First-principles data

reaction W(CO)(NH3)(g) + e⁻ → W(NH3)⁺(g) + CO(g) + 2e⁻ / PBE0-D3(BJ)//ωB97X-D3(BJ) (remark: not checked against measurements) / thermochemical threshold energy at 0 K 7.55 eV